Simulation summary

1. Ga₂FeSe₂S₂ in No. 5: DFT (r2SCAN) b-axis electron effective mass 1.9 m_0, effective electron mass at 4° to the c direction 2.9 m_0, electron eff. mass (4° off the (100) normal) 5.9 m_0
2. C₇H₁₉CoN₁₂ in No. 2: r2SCAN+rVV10 electron mass 19° off the a-axis 17 m_0, conduction-band effective mass at 18° from [110] 24 m_0
3. strontium lanthanum cobalt oxide Sr₃LaCo₂O₈ in No. 8: r2SCAN+U me* along c 2.0 m_0, b-axis electron effective mass 5.9 m_0
4. barium yttrium cobalt oxide Ba₂YCoO₅ in No. 14: r2SCAN+U b-axis electron effective mass 8.5 m_0